DFT results

| compound | space group | case | method | remark | result |
|---|---|---|---|---|---|
| the product complex of the gas-phase protolysis Ti(N(CH3)2)4 + CH3OH → Ti(N(CH3)2)3(CH3O) + HN(CH3)2 | - | singlet | ωB97X-D3(BJ) | - | d(H–N) for the bond formed by the reaction 1.01 angstrom; Mayer bond order (MBO) of the H–N bond created during the reaction 0.94 |
| InGaZnO4 | P2/m | Al on Zn's site next to interstitial O, Ga and Zn ordered in rows, charge +1, on the O site with 2 Ga at 1.89 to 1.90 Å and 2 Zn at 1.99 to 2.34 Å | DFT-r2SCAN | - | net atomic charge from Bader analysis for one O atom 1.0 Å from the center of the defect -0.78 e; net atomic charge from Bader analysis for one O atom 1.8 Å from the center of the defect -1.41 e; Bader charge of one O atom 2.0 Å from the defect center (lower value of the 2 types at that distance) -1.44 e; net Bader charge of one oxygen atom located 2.0 Å from the center of the defect, for the higher-valued of 2 kinds of site there -0.71 e; net atomic charge from Bader analysis for one O atom 2.1 Å from the center of the defect -1.42 e; net atomic charge from Bader analysis for one Ga atom 2.6 Å from the center of the defect 1.89 e |
| c-In2O3 | - | scandium replacing indium (Sc_{In}), charge 0, on the In site with 6 O at 2.13 to 2.23 Å, atom: O with 3 In at 2.13 to 2.20 Å and 1 Sc at 2.20 Å, 2.2 Å from the defect | PBEsol ΔSCF on r2SCAN geometries | such values missed their lab check | O 1s core-electron binding energy shift (ΔCEBE) relative to the pristine lattice -0.11 eV |
| product complex of the gas-phase ligand exchange Cu(acac)2 + AlH(CH3)2 → CuH(acac) + Al(acac)(CH3)2 | - | doublet; acac: acetylacetonate | PW6B95-D3(BJ)//ωB97X-D3(BJ) | not checked against measurements | H_rel (298 K, separated reactants as zero) -167.9 kJ mol⁻¹ |
| α-quartz SiO2(10-10) with 7.6 vicinal silanols per nm² | - | etch step (*O)3Si(OH) + HF(g) + HF(g) → (*O)3SiF + HF(g) + H2O(g) (HF replacing OH, with a second HF as the proton's relay), A_cell = 1.31 nm² | transition-state theory on RPBE//r2SCAN+rVV10 | r2SCAN+rVV10 missed its lab check on barriers; the products lie above the transition state | log₁₀[k(25 °C)/s⁻¹] for reaction from the adsorbed complex -12.9; log₁₀[k(250 °C)/s⁻¹] for reaction from the adsorbed complex -2.2; log₁₀[k(600 °C)/s⁻¹] for reaction from the adsorbed complex 3.4 |
| bare, unpassivated (100) TiN | - | surface Ti atom (bonded to 5 N, and to O of the adsorbate; 0.1 Å above the adsorbate-free surface's top heavy atom) beside intact adsorbed benzaldehyde, θ = 0.86 nm⁻² | r2SCAN ΔSCF on r2SCAN+rVV10 geometries | its lab check passed, but had no case like this; its calibration, in a metal, may not carry over | Ti 2p3/2 XPS peak position on a Fermi-referenced binding-energy scale calibrated with one measured line 455.46 eV |
| Zr impurity at the Sigma 3 (112) symmetric tilt boundary about [1-10] in bcc Mo | - | Mo substitutional site, 1.4 Å off the boundary plane, 1 solute/0.73 nm² | DFT-r2SCAN | this method missed its lab check | dopant or impurity segregation energy, bulk Mo substitutional site as zero (negative if trapped) 0.04 eV |
| α-PbO2-type TiO2 with 1 La for Ti and 1 F for O in 8 formula units | - | lowest arrangement found, stress-free | HSE06 on r2SCAN+rVV10 geometries | the same calculation in r2SCAN+rVV10 missed its lab check; the rutile cell is partly reconstructed; the α-PbO2-type cell is partly reconstructed; these methods wrongly put other TiO2 phases below rutile; the α-PbO2-type cell's phonons weren't tested | E − E_rutile 48.2 meV per formula unit |
| As-doped Si (Fd-3m, 2.3×10²⁰ cm⁻³, 0.463 at.% substitutional As) | - | neutral dopants on a regular lattice, r2SCAN cell of the dopant-free crystal, SOC off | TASK on r2SCAN geometries | not checked against measurements | electron Fermi energy referenced to the conduction band edge 0.124 eV |
| CF3 on a distorted clean cubic TaN(100) surface | - | adsorbed as the whole molecule, 0.65 per square nanometre | r2SCAN+rVV10 | this method missed its lab check; the thin slab distorts; the surface is metastable, as it has a lower form; at best metastable, as a reacted form is lower in r2SCAN+rVV10; a bond of the surface opens | adsorption energy (negative if bound) -2.57 eV |
| single Ir adatom on fcc Co(100) | - | - | r2SCAN+rVV10 | this method missed its lab check on metal adatoms | adsorption energy referenced to the isolated gas-phase atom (negative if bound) -6.130 eV |
| an isolated pair of neutral K and Se atoms | - | lowest electronic state found, relative to the separate atoms | scalar-relativistic PBE0 | not checked against measurements | E_int at R = 1.1 Å 78.83 eV; E_int at R = 1.2 Å 51.94 eV; E_int at R = 1.3 Å 34.58 eV; E_int at R = 1.4 Å 23.42 eV; E_int at R = 1.5 Å 16.12 eV; E_int at R = 1.6 Å 11.00 eV |
| O vacancy with 2 La substituting for 2 neighboring Hf near the a-HfO2/a-In2O3 interface | - | 0.0 Å into the a-HfO2 from interface 1 | DFT-r2SCAN | one site in one model; a lower structure may be missing; the defect moves or rebonds away from this site; not checked against measurements | passivation reaction energy (negative if exothermic) exchanging atoms with double hcp La and hcp Hf (Fermi level at mid-gap of amorphous In2O3) 3.39 eV |
| amorphous In-Ga-Zn oxide (In:Ga:Zn = 4:1:1) | - | O atom (bonded to 1 In and 2 Ga; 3.94 Å from the defect) at an O vacancy (charge +2; the missing O was bonded to 2 In and 2 Zn; nearest metals In at 2.0 Å, Zn at 2.4 Å, In at 2.7 Å, Zn at 2.8 Å and In at 3.4 Å) | DFT-r2SCAN | not checked against measurements; a learned potential made the glass; includes a lasting rearrangement of the glass; without the cell's charged background, about 0.2 eV higher per unit of positive charge; with the core hole its sign may differ | initial-state ΔBE(O 1s) vs. the O mean in the defect-free film -0.24 eV; change in the atom's initial-state O 1s binding energy on introducing the defect -0.13 eV |
| amorphous InGaZnO_x (In/Ga/Zn molar ratio 10/1/1) | - | O atom (bonded to 3 In and 1 Zn at 2.08 to 2.21 Å), pristine structure from quench run 2 | r2SCAN with semicore states | such values missed their lab check; a learned potential made the glass | ¹⁷O QCC (C_Q) 2.77 MHz |
| wurtzite ZnO alloyed with Ca at 8.33% of the cation sites | - | (0001) film, -1% epitaxial strain, one Zn44Ca4O48 SQS supercell, single-domain state | r2SCAN+rVV10 | - | frozen-ion piezoelectric constant e33 -0.67 C m⁻²; internal-strain contribution to the piezoelectric constant e33 2.00 C m⁻²; frozen-ion elastic constant C33 305 GPa |
| atomic O adsorbed on β-Si3N4(0001) with 6.0 Si-H and 6.0 NH per nm² | - | coverage 0.67 per nm², reacted: OH (with H from the surface, on Si) | r2SCAN+rVV10 | not checked against measurements; other products may be lower | reactive chemisorption energy, gas-phase reference (negative = exothermic) -6.53 eV |
| amorphous InGaZnO_x (In/Ga/Zn molar ratio 1/1/2) | - | Zn atom (bonded to 4 O; 3.65 Å from the defect) at an O vacancy holding one H (charge +1; as H on metal; the missing O was bonded to 2 In and 2 Zn; nearest metals Zn at 1.8 Å, In at 2.1 Å, In at 2.3 Å, Zn at 2.5 Å and In at 3.1 Å) | DFT-r2SCAN | not checked against measurements; a learned potential made the glass; without the cell's charged background, about 0.2 eV higher per unit of positive charge; with the core hole its sign may differ | initial-state ΔBE(Zn 1s) vs. the Zn mean in the defect-free film 0.22 eV; change in the atom's initial-state Zn 1s binding energy on introducing the defect 0.08 eV |
| H adsorbed on clean Ge(100)-p(2×2) with tilted dimers, 1.6 atoms/nm² | - | 1.28 nm² slab cell | r2SCAN+rVV10 | - | number of cleaved back bonds in the supercell 0.0 |
| gas-phase reaction MoCl5(NCO) → MoCl5 + NCO | - | - | ωB97M(2)//PBE0-D3(BJ) | not checked against measurements | BDE at 298 K 169.5 kJ mol⁻¹ |
| polar orthorhombic (Pca21) Hf0.5Zr0.5O2 with V on 6.25% of the cation sites and N on 3.12% of the anion sites | - | stress-free, one quasi-random Hf15Zr15V2O62N2 cell, single domain, axis 1 the long one and 3 along the polarization as counted from fluorite | r2SCAN+rVV10 | not checked against measurements; functionals disagree widely | piezoelectric tensor component e33 -1.69 C m⁻² |
| the gas-phase dissociative ionization e⁻ + PHMe → PH + CH3⁺ + 2 e⁻ | - | - | PBE0-D3(BJ)//ωB97X-D3(BJ) | not checked against measurements | Eth (thermochemical, 0 K) 12.86 eV |
| amorphous oxide of In and Zn in the atomic ratio 1:5 | - | Zn atom (bonded to 4 O at 1.95 to 2.00 Å) (the lower in coupling of 2 such), pristine structure from quench run 1 | LAK on r2SCAN geometries | such values missed their lab check; a learned potential made the glass | ⁶⁷Zn C_Q 6.2 MHz |
| uncovered (111) face of iridium | - | In atom (in C2H6In; bonded to 2 C, and to 3 Ir of the surface) of the adsorbed product of the step InMe3 → InMe2* + Me*, θ = 0.98 nm⁻² | r2SCAN ΔSCF on r2SCAN+rVV10 geometries | not checked against measurements; the product may have lower forms | core-level In 3d5/2 binding-energy shift (relative to In bonded to 3 C in gaseous InMe3, after adding the adsorbate-free surface's work function) -1.53 eV; initial-state part of the In 3d5/2 shift (relative to In bonded to 3 C in gaseous InMe3, after adding the adsorbate-free surface's work function) 1.32 eV; final-state (screening) part of the In 3d5/2 shift (relative to In bonded to 3 C in gaseous InMe3, after adding the adsorbate-free surface's work function) -2.85 eV |